Calculated properties

According to PBEsol on HSE06 geometries, substitutional silver on the silicon site in zincblende SiC (3C polytype, charge +1, spin 1, about C3v symmetry, nucleus: C with 3 Si at 1.85 to 1.88 Å and 1 Ag at 2.13 Å, with the most spin, mean of 3 alike) has an isotropic HFCC for ¹³C of 12.7 MHz, an anisotropic ¹³C HFC A_aniso (A∥ = A_iso + 2A_aniso) of 14.4 MHz and a net spin within the atom's Voronoi cell of 0.326 electrons.